First-principles data

GaP₃ in R3̄m, No. 166; r²SCAN; computed energy band gap 0.00 eV
KRb₂InF₄ in Pm, No. 6; LDA (remark: doubtful); conduction-band effective mass 0.65 m0
SrPtF in R3̄m, No. 166, using the BaPtF cell parameters; r²SCAN; mean distance to the closest neighbouring atom 2.599 Å; mean bond length between the Sr site and its 4 nearest neighbours 2.693 Å
MgCu₂S₂ in P3̄m1, No. 164; GGA-PBEsol; computed minimum direct energy gap 0.975 eV
Sn₃Se₄Te₂ in P3̄m1, No. 164, uniaxial strain ε = +0.8% along [112̄0]; HSE06+D3(BJ); D(E) averaged from about 0.2 eV below to about 0.2 eV above EF 0.058 states/eV per atom; strain-induced change in total energy 0.325 meV atom⁻¹; uniaxial stress (tension positive) 0.603 GPa
MnCo4Ga3 in R-3m, -1.2% biaxial strain in the (0001) plane; PBEsol+DMFT; max. long-lived d moment (PM state) 3.364 Bohr magnetons; maximum short-time (τ = 0) d-shell moment 3.557 Bohr magnetons
HfIn₆ in Fm3̄m, No. 225; GGA-PBEsol; D(E) averaged from about 0.2 eV below to about 0.2 eV above EF 0.448 states/eV per atom
Cu3Au-type TiIr₃, external pressure of 10 GPa; CHGNet 0.3.0 (machine-learned potential); frequency of the lowest Γ-point optical mode (negative values denote imaginary frequencies) 79.62 1/cm
ordered In₀.₅Ga₀.₅VO₄ in C2/m, No. 12; PET-OMAD-S (machine-learned potential); bulk modulus B0 89 GPa
AgSbAsF₁₂ in P1, No. 1; BEEF-vdW; atomic volume 15.1 A^3/atom
Y₃Zn₂CdIn₆ in C2/m, No. 12, uniaxial strain ε = +2% along [010]; GGA-PBEsol; atomic volume 22.4 A^3/atom
Hg₂Ge₂P₃Bi in C2, No. 5; LDA; atomic volume 24.0 A^3/atom
InGa₃N₃As in Cm, No. 8, under biaxial strain of +3% in the (010) plane, other dimensions fixed; PET-OMat-S (machine-learned potential) (remark: without LO-TO splitting); highest-frequency Γ mode without LO–TO splitting 527 1/cm
Sc₂YN₃ in Pmmn, No. 59; LMBJ (remark: doubtful); conduction-band effective mass 0.31 m0
ordered GeTeS₀.₅Se₀.₅ in Cm, No. 8; r2SCAN+D3(BJ); computed energy band gap 0.52 eV
LiNbSeO₆ in R3, No. 146, using the LiNbTeO₆ cell parameters; HSE; computed energy band gap 2.61 eV